When SiC (F$\bar{4}$3m) (isotropic in-plane tensile strain, (111) orientation, out-of-plane lattice spacing optimized) is calculated with r²SCAN, the separation of the silicon–carbon neighbours most extended by the load when biaxially strained by 10% is 2.044 Å, the separation of the silicon–carbon neighbours most extended by the load when biaxially strained by 12% is 2.077 Å, the separation of the silicon–carbon neighbours most extended by the load when biaxially strained by 14% is 2.111 Å, the separation of the silicon–carbon neighbours most extended by the load when biaxially strained by 16% is 2.145 Å, the separation of the silicon–carbon neighbours most extended by the load when biaxially strained by 18% is 2.179 Å and the separation of the silicon–carbon neighbours most extended by the load when biaxially strained by 20% is 2.213 Å.